Simulation summary

## InGaZnO4 (space group P2/m, monoclinic), Au substitutional on Ga (Au_Ga), Ga and Zn ordered in rows, charge +1, spin 1/2, about Cs symmetry, nucleus: O with 2 Ga at 1.90 Å and 1 Zn at 2.02 Å, 2.64 Å from the atom with the most spin, mean of 2 alike
HSE06 results
oxygen-17 hyperfine interaction tensor eigenvalue closest to zero: 1.14 MHz
oxygen-17 hyperfine interaction tensor eigenvalue with the middle absolute value: 1.37 MHz
largest-magnitude principal value of the ¹⁷O hyperfine tensor: -9.84 MHz
core-polarization contribution to the ¹⁷O isotropic hyperfine coupling constant: 2.80 MHz

## α-quartz SiO2 (space group P3221, trigonal), F-Al pair (F_i–Al_Si), charge -1, spin 1/2, about C1 symmetry, nucleus: O with 1 Si at 1.70 Å and 1 Al at 1.83 Å, with the most spin
HSE06 results
oxygen-17 hyperfine interaction tensor eigenvalue closest to zero: 75.6 MHz
oxygen-17 hyperfine interaction tensor eigenvalue with the middle absolute value: 76.4 MHz
largest-magnitude principal value of the ¹⁷O hyperfine tensor: -278 MHz
core-polarization contribution to the ¹⁷O isotropic hyperfine coupling constant: 99.6 MHz

## wurtzite ZnO, vacancy-Mg pair (V_Zn–Mg_Zn), charge +1, spin 3/2, about Cs symmetry, nucleus: O with 3 Zn at 2.01 to 2.02 Å, 3.63 Å from the atom with the most spin
HSE06 results
oxygen-17 hyperfine interaction tensor eigenvalue closest to zero: 23.3 MHz
oxygen-17 hyperfine interaction tensor eigenvalue with the middle absolute value: 23.4 MHz
largest-magnitude principal value of the ¹⁷O hyperfine tensor: -100 MHz
core-polarization contribution to the ¹⁷O isotropic hyperfine coupling constant: 35.5 MHz

## monoclinic HfO2, Sn substitutional on Hf (Sn_Hf), charge +1, spin 1/2, about C1 symmetry, nucleus: O with 3 Hf at 2.04 to 2.20 Å, 2.65 Å from the atom with the most spin
HSE06 results
oxygen-17 hyperfine interaction tensor eigenvalue closest to zero: -0.11 MHz
oxygen-17 hyperfine interaction tensor eigenvalue with the middle absolute value: 0.43 MHz
largest-magnitude principal value of the ¹⁷O hyperfine tensor: -43.4 MHz
core-polarization contribution to the ¹⁷O isotropic hyperfine coupling constant: 12.3 MHz

## c-Si, O-Pt pair (O_i–Pt_Si), charge -1, spin 1/2, about Cs symmetry, nucleus: O with 2 Si at 1.61 to 1.63 Å, part of the defect, 3.02 Å from the atom with the most spin
HSE06 results
remark: sensitive to the k-mesh
oxygen-17 hyperfine interaction tensor eigenvalue closest to zero: 1.30 MHz
oxygen-17 hyperfine interaction tensor eigenvalue with the middle absolute value: 1.50 MHz
largest-magnitude principal value of the ¹⁷O hyperfine tensor: 1.51 MHz
core-polarization contribution to the ¹⁷O isotropic hyperfine coupling constant: -0.04 MHz

## α-Al2O3, H-Mg pair (H_i–Mg_Al), charge +2, spin 1, about C1 symmetry, nucleus: O with 4 Al at 1.88 to 2.03 Å, 4.47 Å from the atom with the most spin
HSE06 results
oxygen-17 hyperfine interaction tensor eigenvalue closest to zero: 1.63 MHz
oxygen-17 hyperfine interaction tensor eigenvalue with the middle absolute value: 1.80 MHz
largest-magnitude principal value of the ¹⁷O hyperfine tensor: -39.1 MHz
core-polarization contribution to the ¹⁷O isotropic hyperfine coupling constant: 11.3 MHz

## β-Si3N4, O substitutional on N (O_N), charge -2, spin 1/2, on the N site with 3 Si at a mean 1.74 Å, about C1 symmetry, nucleus: O with 2 Si at 1.65 to 1.68 Å, part of the defect, 1.65 Å from the atom with the most spin
HSE06 results
remark: this charge is never the stable one
oxygen-17 hyperfine interaction tensor eigenvalue closest to zero: 0.23 MHz
oxygen-17 hyperfine interaction tensor eigenvalue with the middle absolute value: 2.74 MHz
largest-magnitude principal value of the ¹⁷O hyperfine tensor: -22.3 MHz
core-polarization contribution to the ¹⁷O isotropic hyperfine coupling constant: 6.35 MHz

## β-Ga2O3 (space group C2/m), C on O's site, charge +1, spin 1/2, on the O site with 3 Ga at a mean 1.87 Å, about Cs symmetry, nucleus: O with 4 Ga at 1.83 to 2.10 Å, 2.72 Å from the atom with the most spin, mean of 2 alike
HSE06 results
remark: this charge is never the stable one
oxygen-17 hyperfine interaction tensor eigenvalue closest to zero: -5.81 MHz
oxygen-17 hyperfine interaction tensor eigenvalue with the middle absolute value: -5.97 MHz
largest-magnitude principal value of the ¹⁷O hyperfine tensor: -28.4 MHz
core-polarization contribution to the ¹⁷O isotropic hyperfine coupling constant: 6.04 MHz